Calculated properties

Calculations on the reaction Zr* + 4 F* + 2 NH3(g) → Zr vacancy + ZrF2(NH2)2(g) + 2 HF(g) at a top Zr atom (originally bonded to 6 F) on β-ZrF4(100) surface (lateral cell area of 1.54 nm²) with rev-vdW-DF2//r2SCAN+rVV10 (remark: r2SCAN+rVV10 missed its lab check on which materials etch) yield an overall reaction energy per atom removed of 5.03 eV.
Calculations on Bi adsorbed on free-standing single-layer 2H-MoS2 with DFT-HSE06 (remark: such sites, shapes and spins missed their lab check) yield a distance from the Bi atom to its nearest neighbour, S (charge -1) of 2.42 Å, a height of the Bi atom above the sheet's outer atomic plane (charge -1) of 2.45 Å and a Bader charge of the Bi atom (charge -1) of 0.06 e.
Calculations on Cl atom adsorbed on Mo(321) at a Cl precoverage of 9.0 nm⁻² (simulation cell of 1.11 nm² in the surface plane) with rev-vdW-DF2 (remark: the layer rearranges into a higher form than its reference, and a lower one may exist) yield a net Bader charge on the adsorbate of -0.51 e, a work function change on adsorption of 0.09 eV and a highest harmonic wavenumber of the adsorbate of 277 cm-1.
With rev-vdW-DF2 with HSE06 band edges, we obtain for substitutional Ca on the Zr site in orthorhombic ZrO2 [#29] (Δμi = 0 for all elements, relative to the elemental phases) (remark: not checked against measurements) a formation energy with Fermi level in mid gap of 2.69 eV and a most stable charge with Fermi level in mid gap of -2 e.
With r2SCAN with HSE06 band edges, we obtain for substitutional Mo on the Ta site in anosovite-type Ta3N5 (site 8f (6 × N, mean bond length 2.09 Å)) a highest stable charge of 1 e and a lowest stable charge of -1 e.
With ωB97M(2)//PBE0-D3(BJ), we obtain for the gas-phase reaction Zr(NiPr2)(OMe)3 → ZrH(OMe)3 + iPrN=CMe2 (remark: not checked against measurements; the saddle lies below the separated products) an activation enthalpy at 298 K (one step) of 153.7 kJ/mol.
Calculations on an In atom (with a share of the trapped electrons; neighbours O at 2.20, 2.25, 2.41 and 2.44 Å; nearest metal Zn at 2.67 Å; 2.06 Å from the defect) at an O vacancy holding one H (charge -1; as H on metal; the missing O was bonded to 2 In, 1 Ga and 1 Zn; nearest metals In at 2.1 Å, Ga at 2.1 Å, Zn at 2.2 Å, In at 2.3 Å and Zn at 3.3 Å) in non-crystalline InGaZnO4 with DFT-r2SCAN (remark: not checked against measurements; a learned potential made the glass; it may ionize in a larger cell; metals trap two of the electrons, and in HSE06 such forms are almost never as stable as charge +1; without the cell's charged background, about 0.2 eV higher per unit of positive charge; with the core hole its sign may differ) yield an initial-state In 1s binding-energy shift (relative to its element's mean in the defect-free film) of 0.09 eV and an initial-state In 1s binding-energy shift (relative to the same atom without the defect) of -0.29 eV.
With ωB97M-V/SMD//B3LYP-D4, we obtain for the transition state in the aqueous cleavage of the Si-O bond of Si(CH3)3-OSiH3 (a cluster model of a low-k organosilicate) by two HF (3 further explicit waters, etchant at 1 mol/L, its parts already together, direct path with no adduct; at this point: Si-F forms, Si-O breaks and 5 H transfers) a Si-O Wiberg bond order (bond to the leaving group) of 0.36, an intrinsic atomic orbital charge on the central Si of 1.54 e, an intrinsic atomic orbital charge on the leaving O of -0.93 e and a Si-F Wiberg bond order (forming bond) of 0.35.
Calculations on an isolated V⁰–Ru⁰ atom pair (in the lowest electronic state located) with scalar-relativistic r2SCAN yield a highest occupied orbital energy (0.6 Å apart) of -3.17 eV, a highest occupied orbital energy (0.7 Å apart) of -2.90 eV, a highest occupied orbital energy (0.8 Å apart) of -2.92 eV, a highest occupied orbital energy (0.9 Å apart) of -3.09 eV, a highest occupied orbital energy (1 Å apart) of -3.24 eV and a highest occupied orbital energy (1.1 Å apart) of -3.30 eV.
Calculations on an F atom (bonded to W; one of 6 alike) of intact adsorbed WF6 on β-Si3N4(0001) termination carrying 6.0 NH2 + 6.0 NH per nm² (adsorbed at a surface density of 0.67 × 10¹⁴ per cm²) with r2SCAN ΔSCF on r2SCAN+rVV10 geometries (remark: not checked against measurements) yield an initial-state part of the F 1s shift (relative to F bonded to W in gaseous WF6) of -2.55 eV.
Calculations on the gas-phase dissociative electron attachment e⁻ + InEt2Cl → InEtCl⁻ + C2H5 with B2GP-PLYP-D3(BJ)//ωB97X-D3(BJ) (remark: not checked against measurements) yield a thermochemical threshold energy at 0 K of 0.30 eV.
With LAK on r2SCAN geometries, we obtain for an O atom (bonded to 4 Zn; 3.46 Å from the defect) at an O vacancy (charge +2; the missing O was bonded to 4 Zn; nearest metals Zn at 2.0 Å, Zn at 2.1 Å, Zn at 2.2 Å, Zn at 2.8 Å and Zn at 3.3 Å) in amorphous In-Ga-Zn oxide (In:Ga:Zn = 1:1:4) (remark: such values missed their lab check; a learned potential made the glass) a quadrupole coupling C_Q of ¹⁷O of -2.67 MHz.